r2SCAN+rVV10 predicts that a surface Ti atom (bonded to 5 N, and to O of the adsorbate; 0.1 Å below the adsorbate-free surface's top heavy atom) beside intact adsorbed H2O on clean TiN(100) slab (adsorbate coverage of 0.86 per nm²) has a smallest bonded Ti–N distance of 2.05 Å, a largest bond length d(Ti–N) of 2.14 Å and a substrate–adsorbate bond distance d(Ti–O) of 2.29 Å.